Formula, Space group, System, Functional, Remark, Defect formation energy [eV]
scheelite strontium tungstate, I41/a, "neutral V_Sr center, 24-atom host supercell, chemical potentials taken from the elemental phases", GGA-PBEsol, doubtful: it includes the strain energy of another functional's geometry, 11.21
In2SeS, P-6m2, "neutral Se interstitial, under +0.8% of biaxial strain in the (0001) plane, 32-atom cell, from the pure elements", MACE-MPA-0+D3(BJ) (machine-learned potential), -, 1.31